DFT results

a free pair of neutral cobalt and strontium atoms (best candidate found for the electronic ground state) was studied in scalar-relativistic r²SCAN, where its highest occupied orbital energy (1.2 Å apart) equals -2.84 eV, its highest occupied orbital energy (1.3 Å apart) equals -2.83 eV, its highest occupied orbital energy (1.4 Å apart) equals -2.86 eV, its highest occupied orbital energy (1.5 Å apart) equals -2.91 eV, its highest occupied orbital energy (1.6 Å apart) equals -3.02 eV and its highest occupied orbital energy (1.8 Å apart) equals -3.26 eV.
Rh(CH2CHCH2)(CO)2 + CH3OH → Rh(CH3O)(CO)2 + CH3CHCH2 (gas-phase protonolysis) was studied in transition-state theory with Eckart tunneling on r²SCAN-D4//ωB97X-D3(BJ) (remark: the same calculation in ωB97M-V missed its lab check on rates), where its log10 of the rate constant in cm³ molecule⁻¹ s⁻¹ (100 °C, high-pressure limit) equals -20.7, its log10 of the rate constant in cm³ molecule⁻¹ s⁻¹ (200 °C, high-pressure limit) equals -18.2, its log10 of the rate constant in cm³ molecule⁻¹ s⁻¹ (300 °C, high-pressure limit) equals -17.3 and its log10 of the rate constant in cm³ molecule⁻¹ s⁻¹ (400 °C, high-pressure limit) equals -16.8.
Within transition-state theory on r²SCAN+rVV10, the reaction [C4H10O3Si]H* + RuO4 → [C4H10O3Si]ORuO2(OH)* at a full inhibitor layer of butyltrihydroxysilane (bound by Si(nBu)(OH)3 + NH2* → SiC4H11O3* + NH3; 3.4 per nm²), less one molecule per cell, on amorphous Si3N4 surface with 4.3 NH2 nm⁻² and 4.3 NH nm⁻² (cell footprint 1.16 nm², gas pressure set to 10 Pa) (remark: not checked against measurements; its edge-sharing tetrahedra may be unusually reactive; one patch of a glass that a learned potential made; the reference layer relaxed to a lower form; the slab has a lower form; with estimated vibrations) is found to have a log10 of the net rate per site in s⁻¹, ignoring competing reactions (150 °C) of -4.1, a log10 of the net rate per site in s⁻¹, ignoring competing reactions (250 °C) of -3.1 and a log10 of the net rate per site in s⁻¹, ignoring competing reactions (350 °C) of -2.9.
Within RPBE//r²SCAN+rVV10, the etch step (*Si)3Si• + FNO(g) → (*Si)3SiF + NO(g) (the dangling bond taking F from FNO) on Si(111) with a monolayer of H (one on each outermost Si atom) (1.15 nm² surface cell) (remark: not checked against measurements) is found to have an adsorption energy before reaction (negative if bound) of -0.68 eV.
Within binary-encounter-Bethe (BEB) theory on Hartree-Fock orbitals with an ωB97M-V threshold, gaseous SiH3(OPh) (name: (phenoxy)silane) (remark: not checked against measurements) is found to have a peak total electron-impact ionization cross section of 17.3 Å² and an electron energy at the peak of the ionization cross section of 75 eV.
The intrinsic stacking fault (ISF) on (111) in BN (space group #216) (εzz = −3% (z ∥ plane normal), enthalpy at the corresponding fixed σzz) was studied in LDA on r²SCAN geometries, where its step in an electron's potential energy across the fault (going towards the cation face) equals 0.088 eV.
Within HSE06 + Boltzmann transport with a constant relaxation time, NbSiAs (space group P4/nmm) (r2SCAN structure) (remark: the same calculation in r2SCAN missed its lab check on Hall coefficients for a constant mean free path; the mean Hall coefficient's sign depends on the scattering that is assumed) is found to have an ordinary weak-field Hall coefficient at 295 K (negative if electron-like) (field along a) of -14.4 ×10⁻¹⁰ m³/C, an ordinary weak-field Hall coefficient at 295 K (negative if electron-like) (field along c) of -11.1 ×10⁻¹⁰ m³/C and an ordinary weak-field Hall coefficient at 295 K (negative if electron-like) (averaged over directions) of -13.3 ×10⁻¹⁰ m³/C.
A Cl atom (bonded to Al and 2 Ru of the surface; one of 2 alike) of reacted Cl2 (split into 2 × Cl (on Al and Ru)) on clean (110)-oriented RuAl surface (adsorbed at an areal density of 1.00/nm²) was studied in PBEsol ΔSCF on r²SCAN+rVV10 geometries (remark: its lab check passed, but had no case like this; other products may be lower), where its core-level Cl 2p3/2 binding energy (from the Fermi level, calibrated to one measured line) equals 199.03 eV.
Within RPBE//rev-vdW-DF2, the reaction IrCp(CO)2* → Ir(cyclo[CCHCHCHCH])(CO)2* + H* on Ir(211) (remark: it probably has a faster way to split) is found to have an energy of the transition state relative to the gas-phase reactant of -2.01 eV.
Within CCSD(T)//ωB97X-D3(BJ), the gas-phase ion-pair dissociation e⁻ + GeCl2Br → GeCl2⁺ + Br⁻ + e⁻ (remark: not checked against measurements) is found to have a thermochemical threshold energy at 0 K of 8.22 eV.
an isolated slab of 8 cation layers cleaved from bulk α-Al2O3 (corundum, R-3c) along the (01-12) plane (hkl in the 4.8 × 4.8 × 13.0 Å cell setting, 2 H2O/24 Å² adsorbed on each face) was studied in r²SCAN+rVV10 (remark: not checked against measurements), where its mean cation Bader charge in cation layer 1 (counted from the surface, mean of both faces) equals 2.52 e, its mean cation Bader charge in cation layer 2 (counted from the surface, mean of both faces) equals 2.52 e, its mean cation Bader charge in cation layer 3 (counted from the surface, mean of both faces) equals 2.52 e and its mean cation Bader charge in cation layer 4 (counted from the surface, mean of both faces) equals 2.52 e.
Within rev-vdW-DF2, the transition state for diffusion of O into the Si-terminated NiSi2(111) surface (2.0 O atoms/nm², between its most stable site on the surface and that up to 2.58 Å deep) is found to have a largest displacement of a host atom of 0.45 Å and a strain energy of the host lattice of 1.41 eV.